Calculated properties

We ran ωB97M-V//r2SCAN+rVV10 on CHF3 adsorbed on α-cristobalite SiO2(101) with 4.9 single silanols per nm² (coverage 0.61 per nm², intact) (remark: the same calculation in r2SCAN+rVV10 missed its lab check) and found that its E_ads (negative for stable adsorption) is -0.31 eV.
When NMe3 adsorbed on Si(100)-(2×1), with one Cl on each dimer atom (coverage 0.85 per nm², intact) is calculated with HSE06-D3//r2SCAN+rVV10 (remark: not checked against measurements), the E_ads (negative for stable adsorption) is -0.28 eV.